{"compound": "C dangling-bond centre (C adatom over second-layer C, three Si neighbours) near the SiO2 interface of polar-face 4H-SiC", "system": "0.5 Å into the amorphous SiO2 from interface 1, the Si face, (0001), of 4H-SiC against SiO2, total charge +1, reaction: among the atoms of C-H + H in a bond of the channel, a step that breaks C-H, Si-C and Si-H and forms C-Si and C-H", "method": "HISS", "remark": "one path at one site in one model; the same calculation in HSE06 missed its lab check", "reactant-state energy relative to the isolated neutral dangling bond, a gas-phase H2 molecule and a hole at the top of the 4H-SiC valence band [eV]": -2.40, "energy of the final state relative to the neutral dangling bond, gas-phase H2 and a hole at the 4H-SiC valence-band edge [eV]": -5.03}